First-principles data

Task: estimate the r2SCAN meta-GGA result for a threefold-coordinated In atom (two P neighbors, one O neighbor, one dangling bond) near the Al₂O₃/In-terminated InP(001) interface (0.4 Å into the InP from interface 2, the lower cation-terminated (001) face of InP against Al2O3, total charge +1, reaction: In-H → bare In + H in a nearby bond) (remark: one path at one site in one model; the bonds that change differ from those named; the products have a lower arrangement; not checked against measurements).
Answer: reverse activation energy 0.46 eV

Task: estimate the RPBE//r2SCAN+rVV10 result for the etch step (*N)SiF3 + COF2(g) → *N(COF) + SiF4(g) (COF2 breaking the last Si-N back bond; once the site has reacted with 2 HF; the site also has a dative bond) on (0001)-oriented β-Si₃N₄ covered by NH₂ and NH species at respective areal densities of 6.0 and 6.0 per nm² (cell area 1.50 nm²) (remark: r2SCAN+rVV10 missed its lab check on barriers; a higher saddle may lie on the way; a lower path may exist; other bonds change too; the by-product is still bonded; the reference surface relaxed to a lower form; the saddle covers only a later part of the step; the saddle covers only part of the step).
Answer: reverse barrier from the adsorbed products 3.32 eV

Q: What does r2SCAN meta-GGA give for an O vacancy near the interface of HfO2/SiO2 on Si0.75Ge0.25(001) strained to Si (0.7 Å into the amorphous SiO2 from interface 1, the upper (001) face of Si0.75Ge0.25 against SiO2, total charge 0, reaction: Si-Si + HF → Si-F + H-Si) (remark: one path at one site in one model; the products have a lower arrangement; not checked against measurements)?
A: The reverse activation energy is 2.75 eV and the reaction energy (negative = exothermic) is -1.64 eV.

Task: estimate the r2SCAN+rVV10 result for the reaction OH* + H2S → SH* + H2O (surface group's replacement) on hydroxylated ZnO (wurtzite) (0001), 5.6 bridging OH/nm^2 (1.08 nm² supercell) (remark: not checked against measurements; a barrierless path may exist; a higher saddle may lie on the way; the polar slab has an unscreened field; the product isn't quite the equation's; the saddle covers only a later part of the step; the saddle covers only part of the step).
Answer: reverse barrier from the adsorbed products 0.37 eV

Task: estimate the r2SCAN+rVV10 result for the reaction O-Ga(NMe2)2* + NH3 → O-Ga(NH2)(NMe2)* + HNMe2 (co-reactant's ligand exchange; following O-H* + Ga(NMe2)3 → O-Ga(NMe2)2* + HNMe2; the grafted Ga is bonded to one O and one OH of the surface) on (101) face of α-cristobalite (SiO₂) bearing 4.9 single silanols (≡Si–OH) per square nanometre (cell area 1.63 nm²) (remark: this method missed its lab check on barriers; a barrierless path may exist; a higher saddle may lie on the way; the saddle covers only a later part of the step; the saddle covers only part of the step).
Answer: reverse barrier from the adsorbed products 0.17 eV

Task: estimate the r2SCAN meta-GGA result for a Si dangling bond (backed by two O and one Ge) near the interface of SiO2 on Ge(001) (1.1 Å into the amorphous SiO2 from interface 2, total charge 0, reaction: Si• + H2 → Si-H + H) (remark: one path at one site in one model; the bonds that change differ from those named; the released atom ends up bonded, not free; an end point may not be fully relaxed; the same calculation in HSE06 missed its lab check).
Answer: reverse activation energy 1.40 eV

Q: What does HISS give for V_O defect in the interface region of HfSiO₄ on Si(001) (2.7 Å into the amorphous HfSiO4 from interface 1, the upper (001) face of Si against HfSiO4, total charge 0, reaction: the O vacancy + H2 → 2 H on its cations) (remark: one path at one site in one model; an end point may not be fully relaxed; more than one step, with one saddle converged; the path dips below its end; the end differs between HSE06 and r2SCAN; not checked against measurements)?
A: The reverse activation energy is 1.67 eV.

Task: estimate the HSE06 hybrid DFT result for missing O atom near the interface of amorphous Hf₀.₅Zr₀.₅O₂ with amorphous SiO₂ (5.4 Å into the amorphous SiO2 from interface 1, total charge 0, reaction: Si-Si + H2 → Si-H + H-Si) (remark: one path at one site in one model; the products have a lower arrangement; not checked against measurements).
Answer: reverse activation energy 1.76 eV and reaction energy (negative = exothermic) 1.62 eV

Task: estimate the r2SCAN+rVV10 result for the reaction PH2* + H* → PH* + H2(g) (elimination from an adsorbed fragment; the group's H leaves with the other site's H) at a threefold atom at the trench's edge and the dimer atom that it bears (Ga-PH2 and As-H) on β2(2×4) GaAs (001) slab with an otherwise bare surface (2.55 nm² supercell) (remark: not checked against measurements; the path's product lies well above the lowest).
Answer: reverse barrier from the adsorbed products 0.68 eV

Task: estimate the RPBE//r2SCAN+rVV10 result for the etch step (*C)Si(OH)3 + H2O(g) → *CH + Si(OH)4(g) (H2O breaking the last Si-C back bond; once the site has reacted with 2 H2O) on 4H-SiC(0001) with a monolayer of H (one on each outermost Si atom) (cell area 0.98 nm²) (remark: r2SCAN+rVV10 missed its lab check on barriers; may include the relief of strain in an etched pit; on the hexagonally stacked one of this polytype's two terraces).
Answer: reverse barrier from the adsorbed products 4.86 eV

Task: estimate the r2SCAN+rVV10 result for near-interface Si dangling bond (back bonds: 2 N, 1 O) in Si₄O₅N₂ on Si(001) (1.9 Å into the amorphous Si4O5N2 from interface 1, total charge 0, reaction: Si-H + H2S → Si-SH + H2) (remark: one path at one site in one model; an end point may not be fully relaxed; the products have a lower arrangement; not checked against measurements).
Answer: reverse activation energy 1.98 eV and reaction energy (negative = exothermic) 0.21 eV

Q: What does HISS give for a Si DB (Si_3 back-bonded) near SiO₂/Si₀.₇₅Ge₀.₂₅(001), with Si₀.₇₅Ge₀.₂₅ strained to Si (0.8 Å into the Si0.75Ge0.25 from interface 2, total charge 0, reaction: Si-F → bare Si + F in a nearby bond) (remark: one path at one site in one model; the bonds that change differ from those named; the products have a lower arrangement; not checked against measurements)?
A: The reverse activation energy is 0.18 eV and the reaction energy (negative = exothermic) is 2.61 eV.

Q: What does HSE06-D3(BJ)//r2SCAN+rVV10 give for the reaction H2 → H* + H* (dissociative adsorption) on bare rutile TiO₂(110) (1.15 nm² supercell) (remark: r2SCAN+rVV10 missed its lab check on barriers; a product with both H on O may be much lower; sensitive to the slab's thickness)?
A: The reverse activation energy is 0.48 eV.

Task: estimate the HSE06-D3(BJ)//r2SCAN+rVV10 with a ωB97M-V cluster correction result for the etch step (*Si)SiF3 → *SiF + SiF2(g) (SiF2 leaving; once the site has reacted with 2 HF) on Si(110) with a single hydrogen atom chemisorbed on each first-layer silicon atom (cell area 1.25 nm²) (remark: r2SCAN+rVV10 missed its lab check on barriers; a lower path may exist; may include the relief of strain in an etched pit).
Answer: reverse barrier from the adsorbed products 1.29 eV

Q: What does r2SCAN+rVV10 give for the etch step (*Si)GeCl3 + Cl(g) → *Si• + GeCl4(g) (Cl• breaking the last Ge-Si back bond, from the Ge side; once the site has reacted with 2 Cl2) on Si₀.₅Ge₀.₅(100)-(2×1), with one Cl on each dimer atom (site with one Ge atom initially bonded to three Cl (2.17, 2.17, 2.17 Å) and one Si (2.52 Å), 1.22 nm² surface cell) (remark: this method missed its lab check on barriers; includes the strain of a crowded layer; its electronic state is in doubt; one random arrangement of the alloy; semilocal DFT tends to lower or remove radicals' barriers)?
A: The reverse barrier from the adsorbed products is 3.68 eV.